Simulation summary

- Ni₅Ba₆O₁₅ (space group #155), point defect Pt(Ni) (site 2 of 3), 1/5 substitution: AM05 total spin moment ms of the cell 2 μ_B, maximum local spin moment 1.464 μ_B
- InSrGeH (space group #156), neutral point defect v(Sr), 36-atom supercell: DFT (r2SCAN) (remark: doubtful: the moment doesn't fit the electron count, so bands are partly filled on this k-mesh) total spin moment ms of the cell 0.750 μ_B, maximum local spin moment 0.087 μ_B
- MnFeCo2Ni4 (space group P4/mmm), Ru substituting for Co (next to 4 Mn and 8 Ni), 1 in 8: DFT (r2SCAN) (remark: doubtful) total spin moment ms of the cell 49.56 μ_B
- TiAg₂K₂Se₄ (space group #21), neutral point defect Ti(Ag) (site 2 of 2), 36-atom supercell: r2SCAN+rVV10 total spin moment ms of the cell 1 μ_B, maximum local spin moment 0.431 μ_B